CdNiF5 [C2/c] by r²SCAN+U → crystal density 4.77 g cm⁻³
VN2H2 [No. 164] by r2SCAN (remark: the magnetic order is undecided) → maximum local moment m_max 0.88 μ_B, net magnetization 0.29 T, E(lowest non-FM order) − E(FM) 1 meV per magnetic atom
Mg4Rh7P6 (magnesium rhodium phosphide) [No. 229] by r2SCAN → crystal density 6.89 g cm⁻³, formation energy ΔEcp relative to the most competing phases -15 meV atom⁻¹, energy of cohesion 4.68 eV atom⁻¹, N(EF) 0.26 per eV per atom
Y-Co-Ni compound Y2Co3Ni [No. 166] by r2SCAN → average volume per atom 15.5 Å³/atom
LiMo2O4 (lithium molybdenum oxide) [No. 2] by r²SCAN+rVV10 → elastic shear modulus 51 GPa, elastic modulus (E) 129 GPa
Ca2SnN2 (calcium tin nitride) [No. 64] by r2SCAN → crystal density 4.40 g cm⁻³, formation energy ΔEcp relative to the most competing phases -21 meV atom⁻¹, energy of cohesion 4.23 eV atom⁻¹, N(EF) 0.04 per eV per atom
Zr4AlAs [P4/mcc] by r2SCAN → average volume per atom 20.3 Å³/atom
Mg2Sb4Te5 [No. 166] by PBE → enthalpy of formation -0.35 eV atom⁻¹
Sr [Fm-3m] by r2SCAN → calculated Eg 0.00 eV; vs lab value: band gap 0 eV (fcc, a metal, no gap)
KCuCoF7 (potassium copper cobalt fluoride) [No. 4] by r²SCAN+U → average volume per atom 13.2 Å³/atom
EuBe3Al2O7 (europium beryllium aluminum oxide) [No. 1] by r2SCAN → average volume per atom 9.2 Å³/atom
(ClO2)SbF6 [No. 13] by diffusion Monte Carlo on cohesion (with LDA's fixed nodes) → E_coh (DMC) 3.01 eV atom⁻¹
Tl3BiCl6 (thallium bismuth chloride) [No. 84] by r²SCAN+rVV10 → crystal density 5.92 g cm⁻³, energy of cohesion 3.00 eV atom⁻¹
SrLaBiCl2 (strontium lanthanum bismuth chloride) [No. 156] by r2SCAN → crystal density 5.22 g cm⁻³, formation energy ΔEcp relative to the most competing phases 112 meV atom⁻¹, energy of cohesion 4.25 eV atom⁻¹
W3MnB4 (tungsten manganese boride) [No. 44] by PBEsol → average volume per atom 9.8 Å³/atom
Dy2CoCrO6 [P21/c] by r2SCAN → average volume per atom 10.6 Å³/atom
Pb2LaF7 (lead lanthanum fluoride) [No. 166] by r²SCAN+rVV10 → calculated Eg 4.83 eV
ThCo3B2 (thorium cobalt boride) [No. 191] by r2SCAN → magnetic moment per atom 0.00 μB per atom
Cs2Ti(TeO3)3 [No. 176] by r2SCAN → calculated Eg^dir 3.05 eV, calculated Eg^SOC 2.97 eV
BaNi3O6 (barium nickel oxide) [No. 12] by r2SCAN → crystal density 5.23 g cm⁻³, formation energy ΔEcp relative to the most competing phases 11 meV atom⁻¹, energy of cohesion 4.81 eV atom⁻¹
zinc-blende beryllium oxide by AFQMC on cohesion (with the RPA's size correction) → cohesive energy from auxiliary-field quantum Monte Carlo 6.15 eV atom⁻¹, correlation fraction of the cohesive energy (E_coh^corr/E_coh) 24 %; vs lab value: BeO (P63mc): cohesive energy 6.12 eV per atom (heats of formation)
TlCaI3 (thallium calcium iodide) [No. 63] by PBE → enthalpy of formation -1.25 eV atom⁻¹
Li3AsSe3 [No. 160] by HSEsol → magnetic moment per atom 0.00 μB per atom
Yb2ScTaO6 [P21/c] by PBE → enthalpy of formation -3.15 eV atom⁻¹